DFT results

Within r2SCAN, Hf6As2S (C2/m) is found to have an interband ε2 (3 eV) of 14 and an interband ε2 (5 eV) of 9.2.
Cu6As (R-3m) was studied in r2SCAN, where its interband ε2 (3 eV) equals 12 and its interband ε2 (5 eV) equals 6.3.
Within r2SCAN, Sr2PtIn6 (P-3m1) is found to have an interband ε2 (0.5 eV) of 93, an interband ε2 (0.75 eV) of 61, an interband ε2 (1 eV) of 54, an interband ε2 (1.25 eV) of 40, an interband ε2 (1.5 eV) of 26 and an interband ε2 (2 eV) of 14.
Within r2SCAN, LaNi2PtB (Imma) is found to have an interband ε2 (0.5 eV) of 51, an interband ε2 (0.75 eV) of 50, an interband ε2 (1 eV) of 40, an interband ε2 (1.25 eV) of 31, an interband ε2 (1.5 eV) of 30 and an interband ε2 (2 eV) of 20.
Within r2SCAN, Ba2NiPd3Sn4 (P-4m2) is found to have an interband ε2 (3 eV) of 5.8 and an interband ε2 (5 eV) of 6.8.
LaCuAu4Ga2 (R-3m) was studied in r2SCAN, where its interband ε2 (3 eV) equals 9.1 and its interband ε2 (5 eV) equals 7.2.
La2Au3Ge (Fmmm) was studied in r2SCAN, where its interband ε2 (3 eV) equals 7.2 and its interband ε2 (5 eV) equals 8.2.
Within r2SCAN, Ti4C (R-3m) is found to have an interband ε2 (0.5 eV) of 69, an interband ε2 (0.75 eV) of 43, an interband ε2 (1 eV) of 34, an interband ε2 (1.25 eV) of 25, an interband ε2 (1.5 eV) of 20 and an interband ε2 (2 eV) of 15.